DFT results

Hg4Po3Te [Pm-3m] | r2SCAN meta-GGA | bulk modulus B0 50 GPa
rhombohedral La₂YScO₆ [R3] | HSE06 hybrid DFT | bulk modulus B0 133 GPa
ZrSi2C3 [Cm] | HSE06 hybrid DFT | bulk modulus B0 193 GPa
Hf6MnAs2 [P-62m] | MACE-MPA-0 (machine-learned potential) | bulk modulus B0 142 GPa